Calculations on InAg3 [I4/mmm] with SevenNet-0 (machine-learned potential) (remark: doubtful) yield a mixing enthalpy (reference states: In and Ag, both in space group I4/mmm) of -53.97 meV atom⁻¹.